Computed values

ReRu3 in P63/mmc; DFT (r2SCAN); formation energy -0.09 eV atom⁻¹
Na2CuBr4 in Cmmm, #65; DFT (PBEsol); formation energy -1.09 eV atom⁻¹
Sr2RhPt3Si4 in P-4m2, #115; r²SCAN+rVV10; formation energy -0.98 eV atom⁻¹
In2AlN2As in P3m1; DFT (PBEsol); formation energy -0.17 eV atom⁻¹
Zr2Nb3Te4 in Cm; DFT (r2SCAN); formation energy -0.70 eV atom⁻¹
MoIrNi in P2_1/m, #11; DFT (LDA) (remark: doubtful: it includes the strain energy of another functional's geometry); formation energy -0.24 eV atom⁻¹
MgV2F12 in I-42d, #122; PBE+U; formation energy -3.01 eV atom⁻¹
HfRh6Sn in P4/mmm; mBEEF; formation energy -0.59 eV atom⁻¹
Gd2Pt5Si2 in P4/mmm, #123; DFT (r2SCAN); formation energy -1.13 eV atom⁻¹
InMnI3 in C2/m, #12; r²SCAN+rVV10; formation energy -0.87 eV atom⁻¹
SrMnNiGe2 in C2, #5; DFT (r2SCAN); formation energy -0.47 eV atom⁻¹
SrNi3O4 in Cmmm; r²SCAN+rVV10; formation energy -1.48 eV atom⁻¹